Task: estimate the r²SCAN result for Ga3Nb2 (space group P4/m, No. 83).
Answer: field gradient Vzz (Nb) 5.39 ×10²¹ V/m², field gradient's asymmetry (Nb) 0.65, quadrupole coupling size (Nb) 41.7 MHz and highest NQR line (Nb) 6.70 MHz

Task: estimate the r²SCAN result for Pt4MgCa2Sb3 (space group P-4m2, No. 115).
Answer: volume 22 Å³ per atom

Task: estimate the r²SCAN result for NiTi2As2 (space group P63/mmc, No. 194).
Answer: states at the Fermi level 0.27 per eV per atom

Q: What does r²SCAN give for Eu3S4 (space group I-43d, No. 220)?
A: The interband ε2 (3 eV) is 1.6 and the interband ε2 (5 eV) is 7.5.